Calculated properties

At the mBEEF level, the manganese hafnium oxide MnHfO₃ [R-3] shows a calculated smallest direct gap of 3.451 eV.
At the r2SCAN level, the lanthanum lutetium oxide La₄Lu₂O₉ [P-3m1] shows a formation energy of -3.7 eV/atom.